| Formula | Space group | Case | Theory | Remark | Result |
|---|---|---|---|---|---|
| cubic NbO6Sr2Ti | No. 225 | - | PBEsol | doubtful: the cell and its end members may not have kept one structure | energy relative to the composition-weighted average of SrNbO3 and SrTiO3 in their Pm-3m forms -22.57 meV per atom |
| zinc-blende BP | F-43m | (110) surface, 20.9 Å film | rSCAN | doubtful: it includes the strain energy of another functional's geometry | surface energy 2.10 J/m2 |
| cubic Cr3Si | No. 223 | neutral Vac_Si, supercell of 32 atoms, under silicon-rich conditions | PET-OMAD-S (machine-learned potential) | - | defect formation energy 4.15 eV |
| trigonal Cd3Se2Te | No. 156 | neutral Vac_Cd (site 6 of 6), 36 atoms per supercell | PBEsol | doubtful | net magnetic moment of the simulation cell (spin only) 0.335 Bohr magnetons; max. atomic spin moment ms 0.040 Bohr magnetons |